When tetragonal Ba2PdCu3Ge4 [P-4m2] is calculated with r2SCAN, the formation energy is -0.39 eV per atom.
We ran r2SCAN+U on triclinic MnV5(PO4)6 [P1] and found that its formation energy is -2.48 eV per atom.
When orthorhombic AuScSnS3 [Pnma] is calculated with r2SCAN, the formation energy is -1.09 eV per atom.
We ran r2SCAN on orthorhombic La3Ga2Sn3 [Cmcm] and found that its formation energy is -0.82 eV per atom.